DFT results

Compound & System & Theory & Remark & Segregation energy from a substitutional site in bulk WSi2 (negative if bound) (most stable site) [eV] \\
\hline
Sn substituting for Si at the (211) twin boundary in C11b WSi2 & one solute atom per 0.85 nm² & GGA-PBEsol & not checked against measurements & -1.11 \\
phosphorus substituted on an Si site at the coincidence interface of tetragonal WSi$_2$(110) with Si-terminated 3C-polytype SiC(111) & 0.71 nm² of interface per solute atom, surface cell ratio 4:9, relative rotation 0.2°, residual SiC strain -1.7% / -2.5% & GGA-PBEsol & not checked against measurements; an idealized interface, with no sites tried inside the SiC & -0.99 \\